1. CdCs₂GeS₃O in P1, #1: PBEsol+D3(BJ) calculated band gap 2.15 eV
2. Si₂CSn in Ama2, #40: r²SCAN-L calculated band gap 0.00 eV
3. PuSb in Fm-3m: GGA-PBEsol calculated band gap 0.00 eV
4. PtCs₃O₄ in I4/mmm, #139, (1 0 0) surface plane, 10.1 Å thick: HSE calculated band gap 0.00 eV
5. AuSrSbTe₃ in P2₁/m, #11: mTASK calculated band gap 0.80 eV
6. CuGe₂As₃ in Cc, #9: vdW-DF2 calculated band gap 0.00 eV
7. AlCu₂ in P3̄m1, #164, (101̄0) surface plane, 3.6 Å thick: HSE calculated band gap 0.00 eV
8. MoTlOCl4 in C2, sheet, 1 layer: HSE calculated band gap 2.05 eV
9. Hg₂CdSeTe₂ in Cmc2₁, #36: HISS+SOC calculated band gap 0.50 eV
10. AuPd₂Ca₃ in Cmmm, #65, (0 1 0) surface plane, 22.2 Å thick: HSE calculated band gap 0.00 eV
11. TlSe-type thallium indium ditelluride, (1 0 1) surface plane, 10.8 Å thick: HSE calculated band gap 1.10 eV [lab value: bulk TlInTe2 (I4/mcm): band gap = 0.86 eV (indirect)]
12. Cr3N in P6322: HSE calculated band gap 0.00 eV
13. In8AlGaAs10 in Cm: GGA-PBEsol calculated band gap 0.00 eV
14. SnVSe₄ in P2/m, #10: r²SCAN+rVV10 calculated band gap 0.00 eV
15. α-strontium uranate, (112̄0) surface plane, 5.8 Å thick: HSE calculated band gap 3.32 eV
16. MgCaTe₂O₈ in P3̄m1, #164: HSE calculated band gap 3.98 eV
17. Co2PtPd in P4/mmm, (110) surface, 5.6 Å film: HSE calculated band gap 0.00 eV
18. NiIrGe₂ in Pmc2₁, #26, (0 1 0) surface plane, 11.9 Å thick: HSE calculated band gap 0.00 eV
19. SrGe₂I₆ in C2/m, #12, nanosheet, 1L nanosheet: HSE calculated band gap 3.09 eV
20. Al₂GaP₃ in Cc, #9: GW (G₀W₀@r²SCAN) calculated band gap 2.51 eV
21. L12 Rh₃Nb, (1 1 1) surface plane, 8.9 Å thick: GGA-PBEsol calculated band gap 0.00 eV
22. LaTaO4 in Cmc21: N12-SX calculated band gap 5.25 eV
23. In₂AgAuPd in P3m1, #156: GGA-PBEsol calculated band gap 0.00 eV
24. GaLa₃O in P4/mmm, #123, (1 1 0) surface plane, 8.0 Å thick: HSE calculated band gap 0.00 eV